r²SCAN gives In on P's site in zinc-blende InP in F-43m (net spin 0 μB at charge +4 and 1 μB at charge +3) (remark: one charge is never the lowest (negative U); one charge would lose its carrier to a band; such values missed their lab check) a relaxation energy (charge +3, from the geometry of charge +4) of 0.56 eV. HSE gives carbon-site oxygen (O_C) in 3C-SiC in F-43m, No. 216 (net spin 0 μB at charge +2 and 1 μB at charge +1) (remark: such values missed their lab check) a relaxation energy (charge +2, from the geometry of charge +1) of 0.12 eV, a Huang Rhys factor (charge +2, from the geometry of charge +1) of 1.1, an effective phonon energy (charge +2, along the +2/+1 configuration coordinate) of 81 meV, a relaxation energy (charge +1, from the geometry of charge +2) of 0.11 eV, a Huang Rhys factor (charge +1, from the geometry of charge +2) of 1.1 and an effective phonon energy (charge +1, along the +2/+1 configuration coordinate) of 79 meV. HISS predicts that the complex formed by silicon-site carbon and the nitrogen vacancy (C_Si–V_N) in β-Si3N4 (on the N site with 3 Si neighbours at a mean 1.74 Å, net spin 1 μB at charge 0 and 0 μB at charge -1, in a metastable form at charge 0) (remark: such values missed their lab check) has a relaxation energy (charge 0, from the geometry of charge -1) of 1.23 eV, a Huang Rhys factor (charge 0, from the geometry of charge -1) of 16, an effective phonon energy (charge 0, along the 0/-1 configuration coordinate) of 70 meV, a relaxation energy (charge -1, from the geometry of charge 0) of 1.07 eV, a Huang Rhys factor (charge -1, from the geometry of charge 0) of 13 and an effective phonon energy (charge -1, along the 0/-1 configuration coordinate) of 77 meV. DD-RSH-CAM gives germanium-site chromium (Cr_Ge) in zinc-blende GeSi in F-43m, No. 216 (remark: unreliable, as a larger cell changes the relaxation energy greatly; this method missed its lab check on levels) a relaxation energy (hole capture at charge -1) of 0.22 eV.